Calculations on Lu1 O4 Pa1 in P4/mmm with HSE06 yield a mean atomic volume of 12.5 Å³ per atom.
With phonons alone in r²SCAN, at 300 K, we obtain for Ni₂Ge (dinickel germanide) in P6̄2m (spin-orbit: if heavy) a ρph(300 K) from r2SCAN with any SOC correction of 15.30 μΩ·cm and an electron λ_mfp (300 K, r2SCAN, any SOC correction applied) of 11.0 nm.
With r²SCAN, we obtain for As1 Ca1 F2 Sc1 in P3m1 an optical permittivity ε_opt of 5.80, a frequency of the lowest Γ-point optical mode of 128 cm^-1, a highest Γ-point phonon frequency including LO–TO splitting of 470 cm^-1, a lowest IR-active phonon frequency of 128 cm^-1 and a Δn(0) of 1.80.
Calculations on Li6LaSb3 in R-3m (temperature: 900, bands: hse06, carriers: electrons, doping: 19) with strained cells' levels (r²SCAN, without spin-orbit coupling) yield an electron deformation potential of 2.4 eV.